With HSEsol, we obtain for magnesium cadmium tin oxide (Mg₃CdSn₂O₆) (space group P4mm) a calculated smallest valence-to-conduction band gap at the same k-point of 2.117 eV.
With r2SCAN meta-GGA, we obtain for the Pd-Au compound Pd₅Au (space group P4/mmm) a volumetric mass density of 13.15 g/cm^3, an avg. NN distance rNN of 2.760 Å, an a of 2.796 Å, a lattice constant c of 11.77 Å and an average Pd-site bond length (12 nearest neighbors) of 2.781 Å.
With DFT (PBEsol), we obtain for ZrMgK₂Se₃S (space group P1) a ΔHf of -1.36 eV/atom.
Calculations on InGaB2P4 (space group C2) (C2 order) with WC (remark: doubtful: it includes the strain energy of another functional's geometry) yield a configurational energy (Amm2 ordering taken as zero) of -9.657 meV atom⁻¹.
Experimentally, ZrN (Fm-3m) has a formation enthalpy of -365.3 kJ/mol (298.15 K). Calculations on ZrN (space group P-62m) with MACE-MPA-0 (machine-learned potential) yield a ΔHf of -1.41 eV/atom.
With SG4, we obtain for γ-titanium aluminide an atomic volume of 15.8 Å^3/atom.
Calculations on Ga₃InSbAs₃ (space group P1) with PET-OMat-S (machine-learned potential) yield an arithmetic mean of the Voigt and Reuss shear moduli of 30.74 GPa, a VRH-averaged elastic modulus E of 77.02 GPa, a Hill-averaged Poisson ratio of 0.253, a HV (empirical estimate) of 4.642 GPa, a polycrystalline P-wave velocity of 4.226 km/s and a transverse wave speed cT in a polycrystalline solid of 2.431 km/s.
Calculations on C₁₈H₈N₄Te₂ (space group C2/m) ((001) in-plane biaxial strain of +2%) with HSE06+D3(BJ) yield a D(E) averaged from about 0.4 eV below to about 0.4 eV above EF of 0.068 states/eV per atom.
Calculations on the Hf-Cr-Sn compound Hf₆CrSn₂ (space group P6̄2m) with PBEsol+DMFT yield a highest long-lived on-site d-electron moment in the paramagnetic (PM) phase of 0.267 μB, a largest instantaneous d-shell magnetic moment of 1.992 μB and a mass enhancement factor of 1.049.
Calculations on ruthenium cadmium phosphide (Ru₆Cd₅P) (space group Immm) (5 GPa) with r2SCAN meta-GGA yield an a of 4.363 Å, a lattice constant b of 6.558 Å, a lattice constant c of 13.02 Å, a volumetric mass density of 10.69 g/cm^3, an avg. NN distance rNN of 2.530 Å and a minimum first-shell coordination distance d_min of Cd of 2.643 Å.
With r2SCAN meta-GGA, we obtain for molybdenum palladium silicide (MoPd₃Si₂) (space group P4/mmm) an elastic modulus C33 of 236.6 GPa, an elastic modulus C44 of 43.43 GPa, a Hill-averaged Poisson ratio of 0.410, a polycrystalline P-wave velocity of 5.258 km/s, a transverse wave speed cT in a polycrystalline solid of 2.052 km/s and a Debye temperature (elastic) of 286.0 K.
In the lab, unstrained CuAlS2 (chalcopyrite, I-42d) shows a band gap of 3.5 eV (direct). With r2SCAN meta-GGA, we obtain for chalcopyrite CuAlS2 (space group I-42d) (+2% biaxial strain in the (110) plane) a calculated electronic band gap of 2.17 eV.